Computed values

[HISS] Cu2ZnSiSTe3 [Cm]: theoretical energy band gap = 1.56 eV
[PET-OMat-S (machine-learned potential)] PdAuIn2 [P-3m1], -1.5% biaxial strain in the (0001) plane (remark: without LO-TO splitting): top zone-centre optical mode = 160 cm^-1
[HSE06] famatinite Cu3SbS4 (remark: doubtful): theoretical E_g (direct) = 0.434 eV; vs observed: band gap 0.74 eV (famatinite, 298 K)
[LDA] TiZrSr2N4 [P4mm]: hole effective mass (harmonic mean over directions) = 0.463 m₀
[r2SCAN] Sc2In2AlN5 [R-3m]: lowest ω_opt(Γ) (< 0 if imaginary) = 96.36 cm^-1
[PBEsol] Sn2CdZnP2As2 [C2], +1% [001] uniaxial strain: V/N = 25.0 A^3/atom
[PBEsol] ZnBiAsO [R-3m]: formation energy from the elements = -0.54 eV atom⁻¹
[r²SCAN+rVV10] GeS [P3m1], (0001) in-plane biaxial strain of +2% (remark: without LO-TO splitting): top zone-centre optical mode = 360 cm^-1
[PBEsol] SnSi5 [P2/m]: V/N = 22.0 A^3/atom
[r2SCAN] YGe3 [Cmcm]: lattice constant a = 4.022 Å, unit-cell edge length b = 21.11 Å, unit-cell edge length c = 3.896 Å, mass per unit volume = 6.160 g/cm^3, mean nearest-neighbor separation = 2.606 Å, minimum distance from Y to its nearest neighbors = 2.966 Å
[PET-MAD-S 1.6 (machine-learned potential)] A15 V3Si [Pm-3n], -1% uniaxial strain along [110] (remark: without LO-TO splitting): top zone-centre optical mode = 369 cm^-1
[r2SCAN] SnCGeSi5 [Pmm2]: maximum distance from Ge to its first-shell neighbors = 2.376 Å
[vdW-DF2] LaSrPSe [R3m]: V/N = 31.5 A^3/atom
[MS-B86bl] BiInCu [P63mc], with the lattice vectors of AuInBi: density of states N(E) averaged over approximately E_F ± 0.2 eV = 0.504 states/eV per atom
[PET-OMAD-S (machine-learned potential)] CaNaTeI [R3m]: formation energy from the elements = -1.44 eV atom⁻¹
[AM05] MgZn3S2Se2 [R3m]: theoretical energy band gap = 1.61 eV